Calculated properties

compound, symmetry, system, observed, functional, remark, result
triclinic PbPt₂O₄(100) surface, No. 2, -, -, r2SCAN, -, surface energy per unit area 1.16 J m-2
monoclinic KNaMg₃O₄, No. 8, -, -, r2SCAN, -, volume per atom 13.5 Å3/atom
Ni5B2, C2/c, interstitial Co, -, PBEsol, with one Ni atom pushed out of its site, Co binding energy (one added atom) -2.74 eV; relaxation volume of one Co interstitial 11.9 Å³
orthorhombic Ti₅Os, No. 65, -, -, r2SCAN, -, magnetic moment 0.00 μ_B/atom
monoclinic La₅Ga₂, No. 15, NSP calculation, -, r2SCAN, -, volume per atom 31.1 Å3/atom
triclinic Cu₂ZnSnSeS₃, No. 1, -, -, r2SCAN, -, crystallographic density Dx 4.90 g/cm3; formation energy ΔEcp relative to the most competing phases 13 meV/atom; cohesive energy of the solid 3.53 eV per atom
tetragonal Al₂SbP, No. 122, -, -, HSE06 with spin-orbit coupling, -, overall uniaxial spin fraction at the valence band maximum in HSE06 50 %; HSE06 spin splitting at the conduction band minimum 0.000 meV; HSE06 k-linear spin-splitting coefficient at the CBM 0.01 eV Å; proportion of Rashba-type spin texture at the CB edge calculated with HSE06 0.00 %; valley splitting at the valence band maximum (HSE06) 0.000 meV; offset of the smallest direct gap above the band gap from the HSE06 hybrid functional with spin-orbit interaction 0.00 eV
alpha-PbO2-type magnesium fluoride, -, -, MgF2 (P42/mnm): band gap 12.0 eV, QSGW with the vertex, -, quasiparticle band gap from QSGW including vertex corrections 14.12 eV; Eg^dir (QSGW + vertex) 14.12 eV
orthorhombic Ba₃TaAs₃O, No. 62, substitutional Sn impurity at the Ta site (Sn_Ta), -, "the study of a defect (r2SCAN+rVV10, against HSE06's band edges, with one trapped carrier's self-interaction removed)", -, "E_f(defect) at EF = (EV + EC)/2 for the most favorable chemical potentials 1.01 eV; formation energy of the defect on its preferred site (Fermi level at midgap, most favourable chemical potentials) 1.01 eV"
Sc3Ni2In4, P-6, -, -, BEEF-vdW, -, volume per atom 19.9 Å3/atom
trigonal Zn₂SeS(101̄0) surface, No. 156, -, -, r2SCAN+rVV10, -, surface energy per unit area 0.54 J m-2
L12 PrSn₃(211) surface, -, -, -, LDA, -, vacuum work function 3.97 eV
hafnon (hafnium silicate), -, -, -, r2SCAN, -, elongation of the Wulff polyhedron 1.42; flatness of the equilibrium crystal shape 1; dominant facet family's share of the equilibrium crystal shape (ECS) area 53 %; weighted surface energy of the Wulff shape 1.41 J m-2; E_form (5 nm NP) -3.324 eV per atom; equilibrium morphology sphericity 0.897
monoclinic Ag₄GaIr₃(SO₄)₈, No. 12, -, -, HSE06, -, E_form -1.14 eV per atom
monoclinic Cr₃Ni₇(401̄) surface, No. 12, -, -, r2SCAN, -, surface energy per unit area 2.58 J m-2
monoclinic BaPd₂SnSb(013) surface, No. 11, -, -, r2SCAN, -, surface energy per unit area 0.73 J m-2
tetragonal Mg₃TaIr₄, No. 123, -, -, r2SCAN, -, magnetic moment 0.00 μ_B/atom
CrB-type YGe(111) surface, -, -, -, r2SCAN, -, surface energy per unit area 1.01 J m-2
rhombohedral RbZr₄S₈, No. 166, -, -, r2SCAN, -, shear modulus G 15 GPa; Young's modulus (Y) 38 GPa
rhombohedral Ni₂Bi₃(0001) surface, No. 167, NSP calculation, -, r2SCAN, -, vacuum work function 4.16 eV
monoclinic HoPO₄ (holmium phosphate), No. 14, -, -, HSE06, 4f levels left out, calculated lowest direct bandgap 7.89 eV; bandgap calculated with spin–orbit coupling (SOC) 7.84 eV
triclinic Y₁₂Sn₅S₂₈(001) surface, No. 1, -, -, r2SCAN+rVV10, may be polar, surface energy per unit area 0.79 J m-2
hexagonal Ca₃(BO₃)As, No. 194, -, -, G0W0 from r2SCAN, -, calculated G0W0 band gap 3.71 eV
monoclinic RaPt₅Si₁₂, No. 12, -, -, r2SCAN, -, crystallographic density Dx 8.28 g/cm3; formation energy ΔEcp relative to the most competing phases 15 meV/atom; cohesive energy of the solid 5.25 eV per atom; DOS(EF) 0.17 per eV per atom
rhombohedral SnVO₂, No. 166, -, -, r2SCAN, -, bulk modulus B0 133 GPa
C40 vanadium digermanide, -, -, -, r2SCAN, -, volume per atom 14.4 Å3/atom
tetragonal Nb₅₄O, No. 123, NSP calculation, -, r2SCAN, -, crystallographic density Dx 8.52 g/cm3; cohesive energy of the solid 6.44 eV per atom; DOS(EF) 1.322 per eV per atom
monoclinic ZrTa₃C₄, No. 12, -, -, r2SCAN, -, shear modulus G 220 GPa; Young's modulus (Y) 534 GPa
AuGa, Pnma, (210) surface, -, RPBE, -, surface energy per unit area 0.48 J m-2
cubic Mg₃CdS₄, No. 215, -, -, r2SCAN, -, shear modulus G 20 GPa; Young's modulus (Y) 54 GPa
orthorhombic Ba₂LaO₃, No. 71, -, -, r2SCAN, -, bulk modulus B0 88 GPa
tetragonal AgMg₂AlTe₄, No. 121, -, -, r2SCAN, -, crystallographic density Dx 4.45 g/cm3; formation energy ΔEcp relative to the most competing phases 5 meV/atom; cohesive energy of the solid 3.11 eV per atom